DFT results

| crystal | symmetry | theory | volume [Å^3/atom] |
|---|---|---|---|
| Mn3CoSi4 | R3 | r²SCAN | 11 |